Computed values

Hf2CoRu3Si4 (C222, #21)
functional: DFT-PBEsol
density of states within about 0.2 eV of the Fermi level: 0.459 states/eV per atom

TiCoAl2 (I4/mmm)
functional: DFT (LDA)
density of states within about 0.2 eV of the Fermi level: 0.946 states/eV per atom
mean Fermi velocity: 1.756 10⁵ m/s
spin polarisation near the Fermi level: 57.73 %
largest spin moment on one atom: 0.724 μB

IrPtGeSi (Pm, #6)
functional: r2SCAN+rVV10
density of states within about 0.2 eV of the Fermi level: 0.143 states/eV per atom

CrMn2GaN (P4/mmm, #123)
functional: DFT (LDA)
density of states within about 0.2 eV of the Fermi level: 0.959 states/eV per atom
spin polarisation near the Fermi level: 4.73 %
largest spin moment on one atom: 1.036 μB

CdPbSe2 (P4mm, #99), under 4 GPa pressure
functional: DFT-PBEsol
density of states within about 0.2 eV of the Fermi level: 0.213 states/eV per atom
mean Fermi velocity: 4.242 10⁵ m/s

rock salt nickel hydride
functional: DFT (r2SCAN)
remark: doubtful
density of states within about 0.2 eV of the Fermi level: 0.379 states/eV per atom

TlAuS2 (P63/mmc, #194)
functional: DFT (r2SCAN)
density of states within about 0.2 eV of the Fermi level: 0.691 states/eV per atom

Ti3Ni3Al2 (Pm, #6), uniaxial [001] strain of +2%, laterally clamped
functional: WC
density of states within about 0.2 eV of the Fermi level: 0.890 states/eV per atom